At the r2SCAN+D3(BJ) level, the (100) surface plane of Hg$_2$ZnTe$_3$ (I$\bar{4}$m2) (4.5 Å thick) shows an electron affinity of 3.53 eV.
At the r2SCAN level, the (100) surface plane of Pb$_3$Sn$_2$S$_3$Se$_2$ (I4mm) (8.4 Å thick) shows an electron affinity of 3.48 eV.
According to r2SCAN, the (010) surface plane of ScSbTe$_3$ (Pnma) (6.3 Å thick) has an electron affinity of 4.73 eV.
According to r2SCAN, the (10$\bar{1}$0) surface plane of Cd$_5$ZnSe$_6$ (P31m) (19.1 Å thick) has an electron affinity of 4.40 eV.